Simulation summary

## cubic ordered K<sub>0.25</sub>Li<sub>0.75</sub>MnF<sub>3</sub> (No. 204)
r2SCAN+U results
Bader volume averaged over K sites: 16.5 Å³
Bader volume averaged over Li sites: 3.5 Å³
Bader volume averaged over Mn sites: 9.8 Å³
Bader volume averaged over F sites: 14.6 Å³

## C6H12F6N2OSi (P21)
r2SCAN+rVV10 results
Bader volume averaged over N sites: 12.8 Å³
Bader volume averaged over H sites: 3.3 Å³
Bader volume averaged over Si sites: 2.3 Å³
Bader volume averaged over C sites: 10.7 Å³
Bader volume averaged over O sites: 18.5 Å³
Bader volume averaged over F sites: 14.8 Å³

## monoclinic TlPd<sub>2</sub>F<sub>8</sub> (No. 15)
DFT-r2SCAN results
Bader volume averaged over Tl sites: 16.3 Å³
Bader volume averaged over Pd sites: 13.0 Å³
Bader volume averaged over F sites: 14.6 Å³

## tetragonal Rb<sub>4</sub>NpF<sub>10</sub> (No. 87)
r2SCAN+U results
Bader volume averaged over Rb sites: 25.8 Å³
Bader volume averaged over Np sites: 13.5 Å³
Bader volume averaged over F sites: 16.2 Å³

## monoclinic Ta<sub>2</sub>CoRhSn<sub>2</sub> (No. 6)
DFT-r2SCAN results
Bader volume averaged over Ta sites: 16.0 Å³
Bader volume averaged over Co sites: 15.8 Å³
Bader volume averaged over Rh sites: 21.0 Å³
Bader volume averaged over Sn sites: 20.7 Å³

## monoclinic NdPuN<sub>2</sub>I (No. 11)
DFT-r2SCAN results
Bader volume averaged over Nd sites: 19.8 Å³
Bader volume averaged over Pu sites: 20.6 Å³
Bader volume averaged over N sites: 15.6 Å³
Bader volume averaged over I sites: 47.7 Å³

## tetragonal NiGaS<sub>2</sub> (No. 115)
DFT-r2SCAN results
Bader volume averaged over Ni sites: 13.2 Å³
Bader volume averaged over Ga sites: 12.6 Å³
Bader volume averaged over S sites: 22.9 Å³

## rhombohedral K<sub>3</sub>MnCrO<sub>8</sub> (No. 160)
DFT-r2SCAN results
Bader volume averaged over K sites: 18.6 Å³
Bader volume averaged over Mn sites: 7.0 Å³
Bader volume averaged over Cr sites: 7.1 Å³
Bader volume averaged over O sites: 16.6 Å³